{"formula": "In₄Al₄PNAs₆", "sg": "I4̄2m", "xc": "DFT (PBEsol)", "remark": "doubtful: the gap is so narrow that the bands may be inverted", "harmonic mean of the directional hole effective masses [m_e]": 0.097}
{"formula": "D019 MoCo₃", "case": "W atom occupying a Co lattice site (WCo), substitution level 1/18", "xc": "BEEF-vdW", "D(E) averaged from about 0.4 eV below to about 0.4 eV above EF [states/eV per atom]": 1.011, "spin polarization around the Fermi energy [%]": -4.43, "total spin moment per cell [Bohr magnetons]": 6.504, "largest single-site spin moment (m_max) [Bohr magnetons]": 0.670}
{"formula": "In₆Sn", "sg": "R3̄", "case": "(101̄0) facet, 8.1 Å thick layer", "xc": "HSE06 hybrid DFT", "computed bandgap energy [eV]": 0.00}
{"formula": "BaSn2F5I", "sg": "Pmma", "case": "neutral I vacancy, 36-atom cell, from the pure elements", "xc": "SevenNet-0 (machine-learned potential)", "formation energy E_f [eV]": 1.42}
{"formula": "CaGe₃", "sg": "I4/mmm", "case": "(101) facet, 12.6 Å thick layer", "xc": "vdW-DF3-opt1", "D(E) averaged from about 0.2 eV below to about 0.2 eV above EF [states/eV per atom]": 0.427}
{"formula": "ScAlNb2O8", "sg": "Cm", "case": "S substituting for O (site 5 of 8), 1 in 32", "xc": "HSE06 hybrid DFT", "a [Å]": 12.43, "lattice constant b [Å]": 3.823, "unit-cell parameter c [Å]": 6.801, "mean dopant–neighbour distance over the 2 closest atoms [Å]": 2.283, "change in cell volume per atom [%]": 1.762}
{"formula": "Hf4NbC5", "sg": "C2/m", "xc": "r2SCAN meta-GGA", "a [Å]": 5.639, "lattice constant b [Å]": 3.256, "unit-cell parameter c [Å]": 13.44}
{"formula": "CuAg₂InTiSe₄", "sg": "P4̄2m", "xc": "DFT-LDA", "remark": "doubtful", "harmonic mean of the directional hole effective masses [m_e]": 1.234}